DFT results

1. aqueous [MoOF(OH)<sub>4</sub>]²⁻ ion, spin-1/2 octahedral complex: B3LYP-D4/C-PCM with 12 explicit outer waters average molybdenum–fluorine bond length 2.202 Å, average Mo=O bond length 1.705 Å, average Mo–O(hydroxide) bond length 2.022 Å, hydrogen-bond number N<sub>HB</sub> (donor: solute, acceptor: outer waters) 3, number of hydrogen bonds donated to the solute by outer-shell water molecules 9